First-principles data

Si₁₃C (I-4m2), on the lattice of Ge13C by DFT (PBEsol) → lowest optical phonon at the zone centre (negative if imaginary) 72.20 cm⁻¹
LiMoOsAl (F-43m), +1.2% biaxial strain in the (001) plane by DFT (PBEsol) → lowest optical phonon at the zone centre (negative if imaginary) 182.7 cm⁻¹
Mg₂HgO₃ (R-3m) by r2SCAN meta-GGA → lowest optical phonon at the zone centre (negative if imaginary) 108.8 cm⁻¹
ordered Al₀.₂₅In₀.₃₇₅Ga₀.₃₇₅N (P3m1) by r2SCAN meta-GGA → lowest optical phonon at the zone centre (negative if imaginary) 47.12 cm⁻¹